formula; system; method; remark; result
bare monoclinic HfO2(001); O atom (bonded to Ru, and to O and Hf of the surface) of intact adsorbed RuO4, coverage 0.95 per nm²; r2SCAN ΔSCF on r2SCAN+rVV10 geometries; "its lab check passed, but had no case like this; the surface is metastable, as it has a lower form; a bond of the surface opens"; initial-state O 1s chemical shift referenced to the substrate signal 3.36 eV
hydroxylated wurtzite ZnO(10-10), with 3.0 terminal OH, 3.0 bridging OH and 3.0 H2O per nm²; "O atom (in ClMoO2; bonded to Mo; one of 2 alike) of reacted MoO2Cl2 (split into ClHMoO3 (with OH from the slab, with no bond to the surface) and Cl (on Zn)), coverage 0.75 per nm²"; r2SCAN ΔSCF on r2SCAN+rVV10 geometries; "its lab check passed, but had no case like this; other products may be lower"; initial-state O 1s chemical shift referenced to the substrate signal 0.81 eV
pristine (0001) facet of hexagonal-phase La2O3; "O atom (bonded to C, and to La of the surface; accepting an H bond from O) of intact adsorbed hexafluoroacetylacetone (enol), adsorbate coverage of 0.83 per nm²"; r2SCAN ΔSCF on r2SCAN+rVV10 geometries; not checked against measurements; initial-state part of the O 1s shift (relative to O bonded to C in gaseous Hhfac) -1.78 eV
α-cristobalite SiO2(101) (Si-H density 4.9 nm⁻²); "O atom (in HO2; bonded to H and O) of reacted O2 (turned into HO2 (with H from the slab, on Si)), adsorbate coverage of 0.61 per nm²"; r2SCAN ΔSCF on r2SCAN+rVV10 geometries; "its lab check passed, but had no case like this; other products may be lower"; initial-state O 1s chemical shift referenced to the substrate signal 1.78 eV